Calculated properties

* pristine copper (111) substrate, F atom (bonded to C; F-C 1.36 Å; one of 4 alike) of intact adsorbed hexafluorobutadiene, surface coverage 1.14 nm⁻²: PBEsol ΔSCF on r2SCAN+rVV10 geometries (remark: not checked against measurements) EB(F 1s) plus adsorbate-free surface work function, minus EB of F bonded to C in gaseous C₄F₆ (F–C 1.31 Å) -3.97 eV